First-principles data

Task: estimate the r2SCAN+rVV10 result for KBa3(CN2)(N3)F4 (Cmme).
Answer: modulus of rigidity 19 GPa and Young's modulus E 50 GPa

Task: estimate the r2SCAN+rVV10 result for Cs$_{2}$Sb$_{2}$TeS$_{3}$ (P$\bar{1}$).
Answer: modulus of rigidity 6 GPa and Young's modulus E 16 GPa